According to B2GP-PLYP-D3(BJ)//ωB97X-D3(BJ), the gas-phase dissociative ionization e⁻ + BCl2(PH3) → BCl2⁺ + PH3 + 2 e⁻ (remark: not checked against measurements) has a 0 K thermochemical threshold energy of 8.17 eV.
At the r2SCAN level, interstitial N at the coincidence interface of NiAl(110) with bcc Ta(110) (most stable interstitial site, one solute atom per 0.70 nm², matched at 2:3 surface cells, rotated by 0°, Ta strained by 0.1% and 0.1%) (remark: not checked against measurements; an idealized interface, with no sites tried inside the Ta) shows an E_seg relative to a bulk NiAl interstitial site (negative = bound) of -4.07 eV.
At the rev-vdW-DF2 level, the reaction Al(CH3CH(CH2)CH3)2(hfac)* → Al(CH3CH(CH2)CH3)(hfac)* + CH3CH(CH2)CH3* on Al-terminated θ-CuAl2(001) (hfac: hexafluoroacetylacetonate) (remark: further bonds break past the saddle) shows a d(Al–C) at the transition state for the bond being cleaved of 2.71 Å, a ν‡ (magnitude of the imaginary frequency, fixed slab) of 99 cm^-1, a net adsorbate charge at the transition state from Bader analysis of -1.75 e and a ΔZPE‡ (forward) of -0.01 eV.
According to ωB97M-V//r2SCAN+rVV10, HF adsorbed on hydroxylated MgO(111), with 13.1 bridging OH per nm² (coverage 1.09 per nm², intact) (remark: not checked against measurements; at best metastable, as a reacted form is lower in r2SCAN+rVV10) has an adsorbate binding energy E_b (more negative = stronger binding) of -0.77 eV.
According to RPBE//rev-vdW-DF2, the reaction CoCp(CO)2(g) + 6 SiH2Cl2(g) → CoSi2(s) + 4 SiHCl3(g) + 5/2 C2H2(g) + 2 CO(g) + 4 H2(g) (remark: this method missed its lab check, putting depositions too far uphill) has a reaction energy (electronic) of 5.05 eV, a Δ_rG at 200 °C, p_i = 1 bar for every gas of 1.27 eV, a Δ_rG at 300 °C, p_i = 1 bar for every gas of 0.59 eV and a Δ_rG at 400 °C, p_i = 1 bar for every gas of -0.11 eV.
According to harmonic transition-state theory on rev-vdW-DF2, the reaction SiOH* → OH* + Si* on Mo(321) (remark: this method missed its lab check on barriers) has a log₁₀ of the forward rate constant k_f (s⁻¹) at 200 °C of 11.7, a log₁₀ of the forward rate constant k_f (s⁻¹) at 300 °C of 11.9, a log₁₀ of the forward rate constant k_f (s⁻¹) at 400 °C of 12.0 and a log10 of the backward rate constant in site⁻¹ s⁻¹ at 300 °C and unit coverages of 3.3.
According to r2SCAN, Hf0.5Zr0.5O2 in the tetragonal P42/nmc structure with Yb replacing 12.5% of the cations, charge-balanced by vacancies on 3.12% of the O sites (stress-free, one quasi-random Hf14Zr14Yb4O62 cell) (remark: not checked against measurements) has a shortest pseudocubic lattice parameter of 5.111 Å, an intermediate-length cell edge in the pseudocubic setting of 5.115 Å and a length of the longest pseudocubic cell edge of 5.155 Å.
At the r2SCAN on HSE06 geometries level, a Si vacancy in ZrSiO4 (zirconium(IV) silicate) [#141] (charge -1, spin 1/2, about C1 symmetry, nucleus: Zr with 8 O at 1.95 to 2.37 Å, 4.3 Å from the atom with the most spin) (remark: the state is in doubt) shows an e²qQ/h (⁹¹Zr) of -43.9 MHz and a Voronoi spin population of the atom of 0.003 electrons.